Simulation summary

According to r²SCAN+rVV10, the Ir(111)/double-layer graphene coincidence interface containing H (most stable site, one solute atom per 0.83 nm², matched at 13:16 surface cells, rotated by 13.9°, graphene strained by -0.5% and -0.5%) (remark: an idealized interface, with no sites tried inside the graphene) has a minimum H-Ir distance from the solute of 1.87 angstrom, a minimum H-C distance from the solute of 2.57 angstrom, a Bader charge of the H solute of -0.16 e, a Hirshfeld spin moment of the H solute of 0.00 μB and a Voronoi atomic volume of segregated H of 12.8 Å3. At the DFT-r2SCAN level, H segregant at the N-terminated Ir(111)/TiN(111) coincidence interface (most stable site, one solute atom per 1.02 nm², matched at 16:13 surface cells, rotated by 13.9°, TiN strained by 0.8% and 0.8%) (remark: an idealized interface, with no sites tried inside the TiN) shows a minimum H-Ir distance from the solute of 1.69 angstrom, a minimum H-N distance from the solute of 2.32 angstrom, a Bader charge of the H solute of -0.06 e and a Voronoi atomic volume of segregated H of 14.7 Å3.